{"formula": "CoPt3Si4", "sg": "Pm", "xc": "PET-OMat-S (machine-learned potential)", "bulk modulus [GPa]": 181}
{"formula": "PtNi3Ge4", "sg": "Pm", "xc": "PET-OMat-S (machine-learned potential)", "bulk modulus [GPa]": 132}
{"formula": "NbWSi4", "sg": "C2/m", "xc": "PET-OMAD-S (machine-learned potential)", "bulk modulus [GPa]": 185}
{"formula": "BaPb2P2", "sg": "P-3m1", "xc": "PET-OMat-S (machine-learned potential)", "bulk modulus [GPa]": 30}